First-principles data

Crystal; Space group; Method; Result
C14H14BrNO4; P21; r2SCAN+rVV10; electron effective mass 26.00 m0
HfZrSnC; P-6m2; HSE06; calculated energy band gap 0.00 eV
LaFeBN; P4/nmm; r²SCAN; ΔEf -0.88 eV atom⁻¹
InGa14Al; Amm2; r²SCAN; calculated energy band gap 0.00 eV